First-principles data

1. AuGePSe (R3m): PET-OMat-S (machine-learned potential) elastic constant C44 13.98 GPa, Poisson's ratio from the Hill-averaged bulk and shear moduli 0.390, longitudinal wave velocity of the polycrystalline aggregate 3.436 km/s, shear sound speed (polycrystalline) 1.459 km/s, Debye temperature (elastic) 170.8 K
2. GeNb3C3Sn (Pmm2), +0.5% biaxial strain in the (001) plane: r²SCAN+rVV10 longest C–X distance (X = first-shell neighbor) 2.176 Å, (001) out-of-plane strain -0.630 %
3. AlCo₃CuW (I4/mmm): DFT (PBEsol) magnetic moment 0.12 μB/atom
4. SrHOBr (P63mc): r2SCAN meta-GGA frequency of the lowest Γ-point optical mode (negative values denote imaginary frequencies) 38.40 1/cm
5. ScSn2NbO6 (Amm2): r2SCAN meta-GGA shear sound speed (polycrystalline) 2.601 km/s, Debye temperature (elastic) 359.8 K
6. CaGePt (Imm2): HSEsol density of electronic states g(E) within roughly 0.2 eV on either side of the Fermi level 0.297 states/eV per atom
7. Ca₂Cl₃I₃In₂ (Cm): DD-PBE0 calculated electronic band gap 4.28 eV
8. B₂Cu₂S₃Se (C2), (001) plane strained biaxially by +2%, remaining dimensions unchanged: DFT-LDA calculated electronic band gap 1.55 eV
9. S₂Se (C2), uniaxial strain ∥ [010]: +0.5%: r²SCAN+D3(BJ) unit-cell parameter a 7.678 Å, cell length c 4.593 Å, calculated density 3.093 g/cm3, mean nearest-neighbour distance 2.109 Å, shortest Se–X distance (X in the first shell) 2.234 Å, longest Se–X distance (X = first-shell neighbor) 2.234 Å
10. AuCuIn₄ (P4/mmm): r2SCAN meta-GGA calculated density 8.961 g/cm3, mean nearest-neighbour distance 2.760 Å, unit-cell parameter a 4.546 Å, cell length c 6.455 Å, Cu-site bond length averaged over the 8 nearest neighbours 2.746 Å
11. KN₃ (R-3m): DFT (PBEsol) electron effective mass 1.09 m_0
12. Cl₆HgNa₂Sn (R3): DFT-LDA electron effective mass 0.80 m_0